Computed values

Calculations on Cd substituting for In (6-fold site) in SrIn5 [F-43m] (1 in 20) with GGA-PBEsol (remark: doubtful) yield a substitutional energy of 0.00 eV.